reaction IrCl(CO)3* → IrCl(CO)2* + CO* on Si-terminated IrSi(011) (axes b < a < c) precovered with 7.6 I per nm², simulation cell of 1.57 nm² in the surface plane by optB88-vdW//rev-vdW-DF2 (remark: the same calculation in rev-vdW-DF2 missed its lab check on clean surfaces' barriers; no saddle was found on the path; it binds differently on the clean surface) → shift in the gas-referenced energy maximum of the proposed path relative to the clean surface 2.77 eV
gallium nitride, complex of substitutional tin on the gallium site and interstitial hydrogen (Sn_Ga–H_i), overall spin moment 1 μB when the defect charge is +1, 0 μB when it is 0, metastable arrangement when it is +1 by HSE (remark: one charge is never the lowest (negative U); such barriers missed their lab check, and real ones can be far lower) → Marcus activation energy for electron capture by the defect in charge state +1 0.33 eV, hole capture barrier Eb (classical, CCD, initial charge state q = 0) 0.07 eV, activation barrier for capture of a hole at charge 0, Marcus model 0.01 eV
ZrO2 (polar orthorhombic Pca2₁) doped with Ga on 6.25% of the cation sublattice and charge-balanced by vacancies on 1.56% of O sites, (001) film, in-plane biaxial strain 0%, a single quasi-random Zr30Ga2O63 configuration, best (lowest) unconstrained path found for reversing P in 32 f.u. by r2SCAN+rVV10 (remark: not checked against measurements) → polarization switching barrier 22.7 meV per formula unit
a Si dangling bond (backed by two Si and one O) with added H near the interface of Hf0.5Zr0.5O2/SiO2 on Si(001), 0.6 Å into the Si from interface 1, the upper (001) face of Si against SiO2 by HISS (remark: one site in one model; a lower structure may be missing; the same calculation in HSE06 missed its lab check) → binding energy with respect to atomic H (positive = exothermic binding), q = 0 → 0 3.60 eV, H binding energy with respect to the isolated atom, Fermi energy at the valence-band edge of Si (positive if binding is favourable) 3.09 eV, H detachment energy to a free atom (electron chemical potential at Si midgap, positive if bound) 3.60 eV, energy required to remove H as a free atom with EF at the bottom of the Si conduction band 3.60 eV
H-saturated diamond(100)-(2×1) dimer rows, one H per dimer atom, etch step (*C)2(*CH)CH + I(g) → (*C)2(*CH)C• + HI(g) (I• taking H), lateral cell area of 1.01 nm² by r2SCAN+rVV10 (remark: without the halogen atom's spin-orbit coupling) → zero-point energy correction to the reaction energy, from separated reactants to separated products -0.20 eV
the gas-phase dissociative electron attachment e⁻ + BMe2(NEt2) → BMe2 + NEt2⁻ by CCSD(T)//ωB97X-D3(BJ) (remark: not checked against measurements) → 0 K thermochemical limit for the reaction 4.60 eV
Si(100)-p(2×2) (clean, buckled dimers), band of the Si-O stretch of O bonded to Mo and Si (one mode per cell) at the reacting site after the step MoO2Cl2 → MoO2Cl* + Cl*, lateral cell size 1.2 nm² by GGA-PBEsol (remark: the product may have lower forms) → harmonic vibrational wavenumber ν̃ 748 cm^-1
Al(CH3CH(CH2)CH3)3 adsorbed on Al-terminated RuAl(100) precovered with 13.6 O per nm², simulation cell of 1.61 nm² in the surface plane by rev-vdW-DF2 (remark: this method missed its lab check on clean surfaces; the surface itself rearranges; the layer rearranges into a lower form than its reference; an adsorbed state may be short-lived; the search may have missed a lower arrangement of the layer; may include a further rebuilding of the surface) → adsorption energy ΔE_ads (exothermic negative) -1.56 eV
T-phase (P42/nmc) HfO2 (001) film with 6 layers of metal ions and vacuum on both sides, planes indexed using lattice constants 3.6, 3.6, 5.2 Å, after adsorption of 4 H2O on each face of the 25 Å² cell by HSE06 on r2SCAN+rVV10 geometries (remark: not checked against measurements; the bare film is only metastable; it may have no barrier to the lower form; some molecules are loosely bound and turn easily; sensitive to the arrangement of H; only metastable) → ionisation energy minus that of the adsorbate-free film (taken from the bulk valence band edge, mean of both sides) -0.76 eV
clean α-Al2O3(1-102) surface, ordered monolayer of the alcohol C10H5F17O (R-OH → RO* + H*, R = 1H,1H,2H,2H-perfluorodecyl, H* on a surface anion), coverage 2.05 molecules nm⁻², 1 per surface cell by r2SCAN+rVV10 on rev-vdW-DF2 geometries (remark: this kind of calculation missed its lab check; such changes were mostly too negative) → work function change upon coating (vacuum level shift, no band bending) -0.84 eV
hexagonal molybdenum ditelluride, substitutional tin on the molybdenum site (SnMo) by r2SCAN+rVV10 (remark: the spin is unsure) → number of unpaired electrons in the -1 charge state 1, number of unpaired electrons in the -2 charge state 0.0, local magnetic moment on the Sn atom in charge state -1, within its PAW sphere 0.00 μ_B
CuAu-type In0.5Ga0.5As, complex of substitutional beryllium on the gallium site and interstitial hydrogen (Be_Ga–H_i), In and Ga in alternate (001) planes (the real alloy is mostly random), charge 0, Cs symmetry, atom: the defect's Be, with 1 H and 3 As as neighbours by r²SCAN (remark: the cell may be too small) → Einstein frequency along the stiffest axis (all other atoms fixed) 504 cm^-1, Einstein wavenumber along the intermediate principal axis (all other atoms fixed) 486 cm^-1, lowest principal Einstein frequency of the atom with the rest of the lattice held fixed 269 cm^-1
beta-gallium oxide, complex of substitutional chlorine on the oxygen site and substitutional nitrogen on the oxygen site (ClO–NO), charge +1, spin 1/2, on the O site with 3 Ga at a mean 1.91 Å and the O site with 3 Ga at a mean 1.87 Å, about C1 symmetry, nucleus: O with 3 Ga at 1.80 to 1.95 Å, 2.97 Å from the atom with the most spin by PBEsol on HSE06 geometries → Fermi contact hyperfine coupling a_iso of ¹⁷O -2.87 MHz, uniaxial hyperfine constant b of the oxygen-17 nucleus (A∥ = a + 2b) -5.04 MHz, nuclear quadrupole coupling constant of ¹⁷O 6.13 MHz, local spin population from Voronoi analysis 0.030 electrons
pristine InAs(110) surface, etch step *InBr2 + Br2(g) → *InBr2-Br + Br (on 1 As), where Br is shared with In (Br2 splitting its Br-Br bond; once the site has reacted with 2 Br2), lateral cell area of 1.57 nm² by rev-vdW-DF2//r2SCAN+rVV10 (remark: not checked against measurements; a higher saddle may lie on the way; a lower path may exist; the saddle covers only a later part of the step; the saddle covers only part of the step; the saddle may be that of another motion) → reverse reaction barrier 1.61 eV
SiH2F2 adsorbed on Si-terminated HfSi(210) (axes b < c < a) by r2SCAN+rVV10//rev-vdW-DF2 (remark: the same calculation in rev-vdW-DF2 missed its lab check on binding energies; some starts fell apart, so it may be short-lived) → harmonic Gibbs free energy of adsorption at 10 Pa and 200 °C -0.24 eV, harmonic Gibbs free energy of adsorption at 10 Pa and 300 °C 0.02 eV, harmonic Gibbs free energy of adsorption at 10 Pa and 400 °C 0.27 eV
cubic boron arsenide, substitutional sodium on the boron site (NaB), defect charge -2, off-center Na resembling an interstitial next to a vacancy, scattering by free carriers excluded, 1e20 defects per cm³ by PBEsol (partly with r2SCAN force constants) + T-matrix and Boltzmann transport (remark: the same calculation in r2SCAN missed its lab check on dopants that give free carriers; from a small supercell, whose images affect the defect strongly; rough, as a distortion around the defect is nearly unstable) → mean phonon scattering rate at 1.5 THz due solely to defect-induced IFC changes 3.5 ns⁻¹, mean phonon scattering rate at 2 THz due solely to defect-induced IFC changes 84 ns⁻¹, mean phonon scattering rate at 3 THz due solely to defect-induced IFC changes 140 ns⁻¹, mean phonon scattering rate at 4 THz due solely to defect-induced IFC changes 140 ns⁻¹, mean phonon scattering rate at 6 THz due solely to defect-induced IFC changes 94 ns⁻¹, mean phonon scattering rate at 8 THz due solely to defect-induced IFC changes 87 ns⁻¹
germanium-doped cubic BN (space group F-43m), 3.12% B-site substitution, 2.7×10²¹ cm⁻³, neutral dopants on a regular lattice, r2SCAN cell of the dopant-free crystal, SOC off by TASK on r2SCAN geometries (remark: not checked against measurements) → Fermi velocity relative to that of the undoped band, corrected for supercell zone folding 0.99, band-unfolding weight on the Fermi surface 96 %, fraction of the band's weight on germanium at the Fermi surface 9.9 %, contribution of the replaced host atom to the band at the Fermi surface before doping 1.9 %
amorphous In-Ga-Zn oxide (In:Ga:Zn = 3:1:1), Zn atom (with a share of the trapped electrons; neighbours O at 1.98 and 1.99 Å; nearest metal In at 2.55 Å; 5.41 Å from the defect) at interstitial H (charge -1; as a hydroxyl; nearest metals Ga at 2.5 Å, In at 2.7 Å, Ga at 2.7 Å, In at 2.9 Å and Ga at 3.1 Å) by HSE06 ΔSCF on r2SCAN geometries (remark: not checked against measurements; a learned potential made the glass; it may ionize in a larger cell; metals trap two of the electrons, and in HSE06 such forms are almost never as stable as charge +1; includes a lasting rearrangement of the glass; without the cell's charged background, about 0.2 eV higher per unit of positive charge) → Zn 2p binding energy relative to the average for zinc in the defect-free film 0.18 eV
clean platinum (111) surface, ordered monolayer of the amine C18H39N (R-NH2 → RNH2*, R = octadecyl) by BEEF-vdW on rev-vdW-DF2 geometries (remark: not checked against measurements; a small difference, which magnifies errors) → grafting energy per additional molecule between grafting densities of 3.75 and 4.28 nm⁻² (negative = favourable) -1.3 eV, grafting energy per additional molecule between grafting densities of 4.28 and 5.00 nm⁻² (negative = favourable) 0.7 eV
magnesium oxide, complex of substitutional aluminum on the magnesium site and the oxygen vacancy (AlMg–VO), charge state +1 by r²SCAN → average net Bader charge of 4 oxygen atoms at a distance of 2.2 Å from the defect centre -1.70 e, average net Bader charge of 4 magnesium atoms at a distance of 2.4 Å from the defect centre 1.64 e, Bader charge of one O atom 3.0 Å from the defect center -1.68 e, average net Bader charge of 3 oxygen atoms at a distance of 3.1 Å from the defect centre -1.68 e, Bader charge of one O atom 3.2 Å from the defect center -1.68 e, Bader charge of one Mg atom 3.2 Å from the defect center 1.64 e
pristine Ru(0001), band of the symmetric Ru-C stretch of C bonded to two C and three Ru (mixed with the Ru-C stretch of CH bonded to two C and Ru; one mode per cell) at the reacting site after the step C5H5* → C5H4* + H* (earlier: Cp is adsorbed alone), lateral cell size 1.0 nm² by GGA-PBEsol (remark: such values missed their lab check in r2SCAN+rVV10; the product may have lower forms) → harmonic vibrational wavenumber ν̃ 416 cm^-1
H3PO4-mediated In–N bond scission in the InN model cluster In(OH)F(H2O)-NHIn(OH)2(H2O) in water, 3 additional explicit waters, etchant concentration 1 mol L⁻¹, via initial coordination of the entering ligand to the metal, not the lowest route located by r2SCAN-D4/SMD//B3LYP-D4 (remark: this method missed its lab check; the metal has fewer neighbors than in many solids, so may react far more easily than its film; the metal may hold too few waters; ωB97M-V's barriers on metals are below measured ones; forms with a further bridge, which can be much lower, were left out) → free energy of activation ΔG_act (25 °C, max. rise from reactants or any prior minimum) 73.2 kJ mol⁻¹
polar orthorhombic (Pca21) HfO2 with Er on 6.25% of the cation sites and compensating vacancies on 1.56% of the O sites, clamped to the polar phase's (001) plane at 0% biaxial strain, in its own lowest orientation, one quasi-random Hf30Er2O63 cell by r2SCAN+rVV10 (remark: not checked against measurements) → film energy relative to the polar orthorhombic phase (Pca2_1) film 0.0 meV per formula unit
a-In-Zn-O (cation ratio In:Zn = 1:3), Zn atom (with a share of the trapped electrons; neighbours O at 1.90, 2.01 and 2.10 Å; nearest metal Zn at 2.49 Å; 4.36 Å from the defect) at interstitial H (charge -1; as a hydroxyl; nearest metals Zn at 2.2 Å, Zn at 2.4 Å, Zn at 2.5 Å, Zn at 2.5 Å and Zn at 2.6 Å) by HSE06 ΔSCF on r2SCAN geometries (remark: not checked against measurements; a learned potential made the glass; it may ionize in a larger cell; metals trap two of the electrons, and in HSE06 such forms are almost never as stable as charge +1; without the cell's charged background, about 0.2 eV higher per unit of positive charge) → Zn 2p binding energy relative to the average for zinc in the defect-free film -0.16 eV